Compound & System & Functional & Remark & Result \\
\hline
bare Mo(110) slab & reaction [O]* + MoO2Cl2 → Cl* + [O]MoO2Cl* at a full inhibitor layer of pivalic acid (bound by tBuCOOH → C5H9O* + O* + ½ H2; 2.6 per nm²), 1.54 nm² cell & optB88-vdW//r2SCAN+rVV10 & not checked against measurements & energy change of reaction from isolated reactants to adsorbed products -1.13 eV; ΔE_rxn (separated reactants → separated products) 3.05 eV \\
*Rh(CH2CHCH2)(CO)2 + *O → *Rh(CO)2 + *CH2CHCH2O on Rh(111) & - & optB88-vdW//rev-vdW-DF2 & this method puts whole depositions too far uphill & reaction energy E_rxn, non-interacting separate adsorbates 0.64 eV \\
hydroxylated (0001) surface of wurtzite ZnO with 5.6 bridging OH groups per nm² & reaction OH* + BuSH → SBu* + H2O (BuSH = butanethiol), 1.08 nm² cell & optB88-vdW//r2SCAN+rVV10 & not checked against measurements; the polar slab has an unscreened field & energy change of reaction from isolated reactants to adsorbed products -1.94 eV; ΔE_rxn (separated reactants → separated products) -0.72 eV; energy of the separated products relative to the separated reactants, with surface annealing -0.94 eV; energy cost of desorbing the volatile by-product 1.22 eV \\
surface reaction SiClI2_ads → SiI2_ads + Cl_ads on CoSi2(110), Co/Si termination & - & r2SCAN+rVV10//rev-vdW-DF2 & not checked against measurements; an adsorbate has partly split & reaction energy E_rxn, non-interacting separate adsorbates 0.05 eV \\
TiN (100), bare & reaction RuO4 → RuO3* + O* at a full inhibitor layer of pyrrole (bound by pyrrole → C4H4N* + ½ H2; 3.9 per nm²), less one molecule per cell,, 1.78 nm² cell & rev-vdW-DF2//r2SCAN+rVV10 & not checked against measurements; other bonds change too; the inhibitors move aside, over an unknown barrier & energy change of reaction from isolated reactants to adsorbed products -6.49 eV \\
the reaction cyclo[CH(O)CHCH2CH2CHCH]* → cyclo[CH(O)CHCH2CHCHCH]* + H* on Ir(111) & - & r2SCAN+rVV10//rev-vdW-DF2 & not checked against measurements & reaction energy E_rxn, non-interacting separate adsorbates -0.79 eV \\
Ti(0001) + 0.8 I nm⁻² (terrace) & etch step *TiI + *I → TiI2(g) (the Ti is an adatom, and takes I from the terrace), 1.19 nm² cell & r2SCAN+rVV10 & not checked against measurements; r2SCAN+rVV10's magnetism here may be an artefact; the open-shell product is less sure & E_rxn to the isolated products 5.09 eV; energy of the desorbed gaseous product relative to its adsorbed state 5.06 eV \\
splitting of chemisorbed SiH3CH2CHCH2 into adsorbed SiH2CH2CHCH2 and a hydrogen adatom on Si-terminated NiSi2(111) & - & RPBE//rev-vdW-DF2 & not checked against measurements & reaction energy E_rxn, non-interacting separate adsorbates -0.43 eV \\
amorphous Al2O3 surface with an OH density of 7.2 nm⁻² & reaction C2H3O2* + H2O → AcOH + OH* at a full inhibitor layer of acetic acid (bound by AcOH + OH* → C2H3O2* + H2O; 5.4 per nm²), 1.11 nm² cell & r2SCAN+rVV10 & this method missed its lab check on layers' densities and losses; one patch of a glass that a learned potential made; the slab has a lower form & energy change of reaction from isolated reactants to adsorbed products 0.33 eV; ΔE_rxn (separated reactants → separated products) 1.18 eV; energy cost of desorbing the volatile by-product 0.85 eV \\
otherwise adsorbate-free Si0.5Ge0.5(001) 2×1 surface, epitaxially strained to Si (−2.0%) & reaction PH* → P* + H* (decomposition of an adsorbed fragment; the group's H moves to a surface Ge atom that is bonded to its site) bridging neighbouring atoms of two dimers in one row (Si and Si), 2.36 nm² cell & RPBE//r2SCAN+rVV10 & not checked against measurements; one random arrangement of the alloy; the reference surface relaxed to a lower form & reaction energy 0.48 eV; reaction energy for forming the product at the most favorable site found -0.23 eV \\
methylated amorphous SiO2 (a model of SiOCH), with 2.8 Si-CH3 and 1.4 OH per nm² & reaction Hacac → acac* + H* (by O-H scission, opening one of the surface's Si-O bonds; Hacac = acetylacetone (enol)), 1.45 nm² cell & ωB97M-V//r2SCAN+rVV10 & not checked against measurements; one patch of a glass that a learned potential made; the slab may have a lower form & energy change of reaction from isolated reactants to adsorbed products -1.08 eV \\
reaction AlCpCl* → AlCl* + (Cp)* on Al-terminated γ-TiAl(110) & - & optB88-vdW//rev-vdW-DF2 & this method puts whole depositions too far uphill & reaction energy E_rxn, non-interacting separate adsorbates 0.24 eV \\
Ru(0001), with a quarter layer of O in hcp hollows (2×2) & reaction Hf(NMe2)4 → Hf(NMe2)3* + NMe2* (Hf(NMe2)4 = tetrakis(dimethylamido)hafnium), 1.01 nm² cell & RPBE//r2SCAN+rVV10 & not checked against measurements & reaction energy with the products still adsorbed and the surface annealed, referenced to the separated reactants 0.86 eV \\
surface reaction CH3N(CH)NH2_ads → CH3NCH_ads + NH2_ads over Co(0001) & - & r2SCAN+rVV10//rev-vdW-DF2 & not checked against measurements & reaction energy E_rxn, non-interacting separate adsorbates -1.66 eV \\
the reaction Al(CH3CH(CH2)CH3)I2* → Al(CH3CH(CH2)CH3)I* + I* on Al-terminated Al3Ti(110) & - & r2SCAN+rVV10//rev-vdW-DF2 & this method puts whole depositions too far uphill; an adsorbate has partly split & reaction energy E_rxn, non-interacting separate adsorbates 0.00 eV \\
surface reaction CH3CH2CH2_ads → CH3CHCH2_ads + H_ads on RhAl(110), Al/Rh termination & - & RPBE//rev-vdW-DF2 & not checked against measurements & reaction energy E_rxn, non-interacting separate adsorbates -0.31 eV \\
clean (001) surface of C54-TiSi2 & reaction HfCl4 → HfCl3* + Cl* at a full inhibitor layer of 3-hexyne (bound by hexyne → C6H9* + H*; 2.6 per nm²), less one molecule per cell,, 1.57 nm² cell & r2SCAN+rVV10 & not checked against measurements; the slab has a lower form & energy change of reaction from isolated reactants to adsorbed products -2.80 eV \\
the reaction Al(hfac)(CH3)2* → Al(CH3)2* + hfac* on Al-terminated θ-CuAl2(001) & hfac: hexafluoroacetylacetonate & RPBE//rev-vdW-DF2 & this method puts whole depositions too far uphill; the surface itself rearranges & reaction energy E_rxn, non-interacting separate adsorbates 0.34 eV \\
H–Si(110) (every top-layer Si singly H-terminated) & reaction Si-H* + SiHCl3 → Si-SiCl3* + H2, 1.25 nm² cell & rev-vdW-DF2//r2SCAN+rVV10 & not checked against measurements & energy change of reaction from isolated reactants to adsorbed products -0.15 eV; ΔE_rxn (separated reactants → separated products) -0.10 eV; energy cost of desorbing the volatile by-product 0.06 eV \\
elementary step SiClCH3* → SiCH3* + Cl* on Si-terminated MoSi2(10-11) (hexagonal phase) & - & RPBE//rev-vdW-DF2 & not checked against measurements & reaction energy E_rxn, non-interacting separate adsorbates -0.36 eV \\
surface reaction Ta(NH2)I(a) → Ta(NH2)(a) + I(a) on the N termination of ε-TaN(10-11) & - & optB88-vdW//rev-vdW-DF2 & this method puts whole depositions too far uphill & reaction energy E_rxn, non-interacting separate adsorbates 0.01 eV \\
amorphous HfO2 with 6.7 OH per nm² & reaction OH* + imidazole → N2C3H3* + H2O, 1.19 nm² cell & ωB97M-V//r2SCAN+rVV10 & not checked against measurements; one patch of a glass that a learned potential made & energy change of reaction from isolated reactants to adsorbed products -0.99 eV; energy of the separated products relative to the separated reactants, with surface annealing 0.43 eV \\
CHNH(a) → CH(a) + NH(a), HfN(100), Hf/N termination & - & RPBE//rev-vdW-DF2 & not checked against measurements; the program warned about an electronic state & reaction energy E_rxn, non-interacting separate adsorbates 1.02 eV \\
elementary step SiIN(C(CH3)(NCH3))(CH3)* → SiN(C(CH3)(NCH3))(CH3)* + I* on CoSi(100) with mixed Co/Si termination & - & optB88-vdW//rev-vdW-DF2 & not checked against measurements; an adsorbate has partly split; close to its periodic image, so may depend on the cell's size & reaction energy E_rxn, non-interacting separate adsorbates 0.18 eV \\
elementary step Al(CH3CH(CH2)CH3)(acac)_ad → Al(acac)_ad + CH3CH(CH2)CH3_ad on the Al/Co-terminated (110) face of CoAl & acac: acetylacetonate & RPBE//rev-vdW-DF2 & this method puts whole depositions too far uphill; the program warned about an electronic state & reaction energy E_rxn, non-interacting separate adsorbates -0.58 eV \\
reaction NH3* → NH2* + H* on Si-terminated ZrSi2(021) (axes c < a < b) & - & r2SCAN+rVV10//rev-vdW-DF2 & not checked against measurements & reaction energy E_rxn, non-interacting separate adsorbates -1.24 eV \\
*CH3CH + *O → *CH3C + *OH on Cu(111) & - & RPBE//rev-vdW-DF2 & not checked against measurements & reaction energy E_rxn, non-interacting separate adsorbates -0.40 eV \\
cyclo[CH(SiI)CHCHCHCH]* -> (Cp)* + SiI* on Si-terminated Mo3Si(110) & - & r2SCAN+rVV10//rev-vdW-DF2 & not checked against measurements & reaction energy E_rxn, non-interacting separate adsorbates 0.07 eV \\
the reaction TiI4* + SiH3* → TiI3* + SiH3I* on Si-terminated TiSi(210) (axes b < c < a) & - & rev-vdW-DF2 & this method puts whole depositions too far uphill & reaction energy E_rxn, non-interacting separate adsorbates -0.06 eV \\
a-SiO_x with x = 1.75 (simulation cell: Si40O70) & reaction Si-Si + HF → Si-F + H-Si of one molecule with one Si-Si bond, at one 2.29 Å bond picked for a low transition state, with the attacked Si bonded to 3 O and 1 Si, and the leaving Si to 3 O and 1 Si at angles of 100°, 109° and 120° to the bond & rev-vdW-DF2 on r2SCAN+rVV10 geometries & the same calculation in r2SCAN+rVV10 missed its lab check on reaction energies; the glass is a bond-switching model & overall reaction energy from the free gas molecule and guest-free glass to the product (negative if downhill) -0.87 eV \\
SiH3N(CH3)2 dissociation into N(CH3)2 and SiH3 on the Si-terminated (011) surface of PtSi (lattice axes b < a < c) & - & RPBE//rev-vdW-DF2 & not checked against measurements & reaction energy E_rxn, non-interacting separate adsorbates -1.00 eV \\
bare (110) facet of IrO2 & etch step *Ir + *OH + HCl(g) → *Ir-Cl + H2O(g) (HCl turning OH into H2O; once the site has reacted with 1 HCl), 1.20 nm² cell & RPBE//r2SCAN+rVV10 & not checked against measurements & best-site net reaction energy including product desorption, relative to the separated reactants -0.15 eV; ΔE from separated reactants to adsorbed products, prior to desorption -0.98 eV \\